DFT results

Compound	Case	Functional	Remark	Surface stress along the cell's 7.26 Å edge (positive if tensile) [N/m]	Surface stress perpendicular to the cell's 7.26 Å edge (positive if tensile) [N/m]
freestanding HfO2 membrane with (111) faces and 5 cation layers, derived from the monoclinic P21/c polymorph	with 1 × (3 O replaced by 2 N) on each face per 49 Å² cell	r2SCAN+rVV10	not checked against measurements	6.32	1.46